First-principles data

HSE06 run on O dangling bond (backed by one Si) with added F near the interface of SiO2 on Si(001) (model 2), 3.8 Å into the amorphous SiO2 from interface 2 (remark: one site in one model; shallow levels aren't counted; a lower structure may be missing; the passivant doesn't stay bonded at the defect; the defect moves or rebonds away from this site; its depth differs with its charge) finished: stable charge across the gap of Si = -1 e
r2SCAN run on an O vacancy near the interface of Si2N2O on Si(001), 4.5 Å into the amorphous Si2N2O from interface 1, at a site bonded to 2 Si (remark: one site in one model; shallow levels aren't counted) finished: stable charge across the gap of Si = 0.00 e
r2SCAN run on interstitial O near the interfaces of the HfO2/SiO2 stack on Si(110), 0.4 Å into the Si from interface 1, the upper (110) face of Si against SiO2, bonded to 2 Si at charge 0, bonded to 2 Si at charge -2 (remark: one site in one model; shallow levels aren't counted) finished: stable charge across the gap of Si = 0.00 e